DFT results

r2SCAN run on ordered Mg₀.₅Zn₀.₅Hf₂ in P4/mmm finished: formation energy from the elements = -0.08 eV per atom
r²SCAN+SOC run on Lu₇YC₃N in Cm (remark: doubtful: it includes the strain energy of another functional's geometry) finished: formation energy from the elements = -0.73 eV per atom